Computed values

Formula, Space group, Method, Result
La2Rh3Pt, R-3m, DFT (r2SCAN), first-neighbor distance r(Rh–Pt) 2.71 Å; first-neighbor distance r(La–Rh) 3.18 Å
potassium ammonozincate, No. 2, DFT (r2SCAN), first-neighbor distance r(N–H) 1.02 Å; first-neighbor distance r(Zn–N) 2.04 Å; first-neighbor distance r(K–N) 2.79 Å
Ni8PtSi4B2, No. 121, DFT (r2SCAN), minimum B–B interatomic distance 2.09 Å; first-neighbor distance r(Ni–B) 2.14 Å; first-neighbor distance r(Ni–Si) 2.28 Å; first-neighbor distance r(Pt–Si) 2.35 Å
CsCo2As2, No. 139, DFT (r2SCAN), first-neighbor distance r(Co–As) 2.29 Å; first-neighbor distance r(Cs–As) 3.64 Å
C12H16Cs2N12O16Zn, No. 12, r²SCAN+rVV10, first-neighbor distance r(O–H) 0.98 Å; first-neighbor distance r(N–H) 1.03 Å; first-neighbor distance r(C–O) 1.22 Å; first-neighbor distance r(C–N) 1.35 Å; first-neighbor distance r(Zn–O) 2.10 Å; first-neighbor distance r(Cs–O) 3.01 Å
ScPdAs, No. 62, DFT (r2SCAN), first-neighbor distance r(Pd–As) 2.52 Å; first-neighbor distance r(Sc–As) 2.75 Å
NpSnF6, Fm-3m, DFT (r2SCAN), first-neighbor distance r(Np–F) 2.18 Å; first-neighbor distance r(Sn–F) 2.38 Å
Ce3Al4Si6, No. 164, DFT (r2SCAN), minimum Si–Si interatomic distance 2.41 Å; first-neighbor distance r(Al–Si) 2.50 Å; first-neighbor distance r(Ce–Si) 3.05 Å
Pb2EuI6, No. 166, r²SCAN+rVV10, first-neighbor distance r(Eu–I) 3.23 Å; first-neighbor distance r(Pb–I) 3.24 Å
PuTaO4, No. 13, DFT (r2SCAN), first-neighbor distance r(Ta–O) 1.88 Å; first-neighbor distance r(Pu–O) 2.38 Å
BaSrSn2, Amm2, DFT (r2SCAN), minimum Sn–Sn interatomic distance 2.97 Å; first-neighbor distance r(Ba–Sn) 3.55 Å; first-neighbor distance r(Sr–Sn) 3.55 Å
Er2MoO6, No. 15, DFT (r2SCAN), first-neighbor distance r(Mo–O) 1.78 Å; first-neighbor distance r(Er–O) 2.15 Å
Rb3LiMn2Br8, No. 164, r²SCAN+U+rVV10, first-neighbor distance r(Mn–Br) 2.44 Å; first-neighbor distance r(Li–Br) 2.70 Å; first-neighbor distance r(Rb–Br) 3.25 Å
LiRhSnO4, No. 74, DFT (r2SCAN), first-neighbor distance r(Li–O) 2.00 Å; first-neighbor distance r(Rh–O) 2.06 Å; first-neighbor distance r(Sn–O) 2.06 Å
MnCo5Ge3, No. 193, DFT (r2SCAN), first-neighbor distance r(Co–Ge) 2.32 Å; minimum Co–Co interatomic distance 2.52 Å; minimum Mn–Mn interatomic distance 2.52 Å
Ag5Ga3, No. 25, DFT (r2SCAN), first-neighbor distance r(Ag–Ga) 2.82 Å; minimum Ag–Ag interatomic distance 2.87 Å